With DFT-PBEsol, we obtain for CaSrTi2O6 (Amm2) (-2% biaxial strain in the (001) plane) a calculated lowest direct bandgap of 2.592 eV.
Calculations on MnPtAlSn (F4̄3m) with DFT-PBEsol yield a D(E) averaged from about 0.2 eV below to about 0.2 eV above EF of 0.554 states/eV per atom, an average Fermi velocity of 3.069 10⁵ m/s, an electron spin polarization in an energy window around EF of -27.56 % and a maximum local spin moment of 3.621 Bohr magnetons.